Simulation summary

Crystal & Symmetry & System & Theory & Remark & Result \\
\hline
Nb2SbO7F & Cmmm & electrons & HSE06 with spin–orbit coupling & - & 300 K Seebeck coefficient when doped to 1e+18 carriers per cubic centimeter -363 μV K⁻¹; 300 K Seebeck coefficient when doped to 1e+19 carriers per cubic centimeter -177 μV K⁻¹; 300 K Seebeck coefficient when doped to 1e+20 carriers per cubic centimeter -73 μV K⁻¹; 300 K Seebeck coefficient when doped to 1e+21 carriers per cubic centimeter -65 μV K⁻¹ \\
Y$_{2}$GeO$_{5}$ & No. 62 & hole carriers & HSE06 with spin–orbit coupling & - & 300 K Seebeck coefficient when doped to 1e+18 carriers per cubic centimeter 768 μV K⁻¹; 300 K Seebeck coefficient when doped to 1e+19 carriers per cubic centimeter 570 μV K⁻¹; 300 K Seebeck coefficient when doped to 1e+20 carriers per cubic centimeter 371 μV K⁻¹; 300 K Seebeck coefficient when doped to 1e+21 carriers per cubic centimeter 169 μV K⁻¹ \\
Bi$_{4}$GeS$_{7}$ & No. 8 & hole carriers & r2SCAN with spin–orbit coupling & The undoped crystal's own electrons and holes change the coefficient by 10 μV/K or more up to 10¹⁹ per cm³ at 600 K and up to 10²⁰ at 900 K, and the second set's often at heavier doping and lower temperature too. Those values, of which some even have their sign reversed, hang on the gap, and on giving electrons and holes the same relaxation time. r2SCAN usually makes a gap too narrow. HSE06 gives these bands a gap of 0.56 eV & 300 K Seebeck coefficient when doped to 1e+18 carriers per cubic centimeter 598 μV K⁻¹; 300 K Seebeck coefficient when doped to 1e+19 carriers per cubic centimeter 405 μV K⁻¹; 300 K Seebeck coefficient when doped to 1e+20 carriers per cubic centimeter 214 μV K⁻¹; 300 K Seebeck coefficient when doped to 1e+21 carriers per cubic centimeter 62 μV K⁻¹ \\
Cu2MoS4 & P-42m & holes & r2SCAN with spin–orbit coupling & The undoped crystal's own electrons and holes change the coefficient by 10 μV/K or more up to 10¹⁸ per cm³ at 900 K, and the second set's often at heavier doping and lower temperature too. Those values hang on the gap, and on giving electrons and holes the same relaxation time. r2SCAN usually makes a gap too narrow. HSE06 gives these bands a gap of 1.82 eV & 300 K Seebeck coefficient when doped to 1e+18 carriers per cubic centimeter 595 μV K⁻¹; 300 K Seebeck coefficient when doped to 1e+19 carriers per cubic centimeter 399 μV K⁻¹; 300 K Seebeck coefficient when doped to 1e+20 carriers per cubic centimeter 220 μV K⁻¹; 300 K Seebeck coefficient when doped to 1e+21 carriers per cubic centimeter 91 μV K⁻¹ \\
HfS3 & P21/m & electrons & r2SCAN with spin–orbit coupling & - & 300 K Seebeck coefficient when doped to 1e+18 carriers per cubic centimeter -524 μV K⁻¹; 300 K Seebeck coefficient when doped to 1e+19 carriers per cubic centimeter -327 μV K⁻¹; 300 K Seebeck coefficient when doped to 1e+20 carriers per cubic centimeter -139 μV K⁻¹; 300 K Seebeck coefficient when doped to 1e+21 carriers per cubic centimeter -49 μV K⁻¹ \\
TlBS$_{3}$ & No. 14 & conduction electrons & r2SCAN with spin–orbit coupling & - & 300 K Seebeck coefficient when doped to 1e+18 carriers per cubic centimeter -519 μV K⁻¹; 300 K Seebeck coefficient when doped to 1e+19 carriers per cubic centimeter -324 μV K⁻¹; 300 K Seebeck coefficient when doped to 1e+20 carriers per cubic centimeter -150 μV K⁻¹; 300 K Seebeck coefficient when doped to 1e+21 carriers per cubic centimeter -50 μV K⁻¹ \\
calcite-type GaBO3 & R-3c & holes & HSE06 with spin–orbit coupling & - & 300 K Seebeck coefficient when doped to 1e+18 carriers per cubic centimeter 791 μV K⁻¹; 300 K Seebeck coefficient when doped to 1e+19 carriers per cubic centimeter 592 μV K⁻¹; 300 K Seebeck coefficient when doped to 1e+20 carriers per cubic centimeter 396 μV K⁻¹; 300 K Seebeck coefficient when doped to 1e+21 carriers per cubic centimeter 210 μV K⁻¹ \\
La$_{2}$MgO$_{4}$ & No. 64 & hole carriers & r2SCAN with spin–orbit coupling & - & 300 K Seebeck coefficient when doped to 1e+18 carriers per cubic centimeter 685 μV K⁻¹; 300 K Seebeck coefficient when doped to 1e+19 carriers per cubic centimeter 488 μV K⁻¹; 300 K Seebeck coefficient when doped to 1e+20 carriers per cubic centimeter 299 μV K⁻¹; 300 K Seebeck coefficient when doped to 1e+21 carriers per cubic centimeter 152 μV K⁻¹ \\
Sr$_{2}$MgBi$_{2}$ & No. 36 & conduction electrons & HSE06 with spin–orbit coupling & - & 300 K Seebeck coefficient when doped to 1e+18 carriers per cubic centimeter -198 μV K⁻¹; 300 K Seebeck coefficient when doped to 1e+19 carriers per cubic centimeter -125 μV K⁻¹; 300 K Seebeck coefficient when doped to 1e+20 carriers per cubic centimeter -51 μV K⁻¹ \\
struvite-type KMgAsO$_{4}$·6H$_{2}$O & - & hole carriers & r2SCAN with spin–orbit coupling & The holes are so heavy that they may hop rather than move in bands, which the calculation assumes & 300 K Seebeck coefficient when doped to 1e+18 carriers per cubic centimeter 824 μV K⁻¹; 300 K Seebeck coefficient when doped to 1e+19 carriers per cubic centimeter 626 μV K⁻¹; 300 K Seebeck coefficient when doped to 1e+20 carriers per cubic centimeter 428 μV K⁻¹; 300 K Seebeck coefficient when doped to 1e+21 carriers per cubic centimeter 234 μV K⁻¹ \\
CaAgBi & P63/mmc & holes & HSE06 with spin–orbit coupling & - & 300 K Seebeck coefficient when doped to 1e+18 carriers per cubic centimeter -34 μV K⁻¹; 300 K Seebeck coefficient when doped to 1e+19 carriers per cubic centimeter -34 μV K⁻¹; 300 K Seebeck coefficient when doped to 1e+20 carriers per cubic centimeter -23 μV K⁻¹ \\
HoAgTe$_{2}$ & No. 113 & conduction electrons & r2SCAN with spin–orbit coupling & The undoped crystal's own electrons and holes change the coefficient by 10 μV/K or more up to 10¹⁸ per cm³ at 900 K, and the second set's often at heavier doping and lower temperature too. Those values hang on the gap, and on giving electrons and holes the same relaxation time. r2SCAN usually makes a gap too narrow. In the DFT code and without spin-orbit coupling, HSE06 gives these bands a gap of 1.42 eV & 300 K Seebeck coefficient when doped to 1e+18 carriers per cubic centimeter -465 μV K⁻¹; 300 K Seebeck coefficient when doped to 1e+19 carriers per cubic centimeter -275 μV K⁻¹; 300 K Seebeck coefficient when doped to 1e+20 carriers per cubic centimeter -131 μV K⁻¹; 300 K Seebeck coefficient when doped to 1e+21 carriers per cubic centimeter -47 μV K⁻¹ \\
CdZnSe$_{2}$ & No. 8 & hole carriers & r2SCAN with spin–orbit coupling & - & 300 K Seebeck coefficient when doped to 1e+18 carriers per cubic centimeter 471 μV K⁻¹; 300 K Seebeck coefficient when doped to 1e+19 carriers per cubic centimeter 284 μV K⁻¹; 300 K Seebeck coefficient when doped to 1e+20 carriers per cubic centimeter 135 μV K⁻¹; 300 K Seebeck coefficient when doped to 1e+21 carriers per cubic centimeter 47 μV K⁻¹ \\
HgZnTe2 & Pmn21 & holes & HSE06 with spin–orbit coupling & - & 300 K Seebeck coefficient when doped to 1e+18 carriers per cubic centimeter 349 μV K⁻¹; 300 K Seebeck coefficient when doped to 1e+19 carriers per cubic centimeter 176 μV K⁻¹; 300 K Seebeck coefficient when doped to 1e+20 carriers per cubic centimeter 72 μV K⁻¹; 300 K Seebeck coefficient when doped to 1e+21 carriers per cubic centimeter 27 μV K⁻¹ \\
Pb$_{3}$ZrTi$_{2}$O$_{9}$ & No. 8 & hole carriers & HSE06 with spin–orbit coupling & - & 300 K Seebeck coefficient when doped to 1e+18 carriers per cubic centimeter 493 μV K⁻¹; 300 K Seebeck coefficient when doped to 1e+19 carriers per cubic centimeter 297 μV K⁻¹; 300 K Seebeck coefficient when doped to 1e+20 carriers per cubic centimeter 120 μV K⁻¹; 300 K Seebeck coefficient when doped to 1e+21 carriers per cubic centimeter 26 μV K⁻¹ \\
Bi2TeS5 & Cmcm & holes & HSE06 with spin–orbit coupling & - & 300 K Seebeck coefficient when doped to 1e+18 carriers per cubic centimeter 533 μV K⁻¹; 300 K Seebeck coefficient when doped to 1e+19 carriers per cubic centimeter 339 μV K⁻¹; 300 K Seebeck coefficient when doped to 1e+20 carriers per cubic centimeter 168 μV K⁻¹; 300 K Seebeck coefficient when doped to 1e+21 carriers per cubic centimeter 45 μV K⁻¹ \\